Simulation summary

When a neutral Vac$_{\mathrm{Sb}}$ center (site 1 of 3) in ordered AlP$_{0.4}$Sb$_{0.6}$ [R3m] (70-atom host supercell) is calculated with DD-PBE0 (remark: doubtful: the k-mesh, or the interpolation on it, may be too coarse), the maximum atom-resolved spin moment is 0.049 μ_B. We ran LDA+U on Rb$_2$CdNiF$_6$ [Fm$\bar{3}$m] (remark: not the ground state) and found that its maximum atom-resolved spin moment is 1.769 μ_B. We ran optPBE-vdW on vanadium(IV) oxyfluoride [Pnn2] and found that its maximum atom-resolved spin moment is 1.007 μ_B. When cotunnite-type manganous fluoride (001) (thickness t = 10.3 Å) is calculated with N12 (remark: not the ground state), the maximum atom-resolved spin moment is 4.550 μ_B.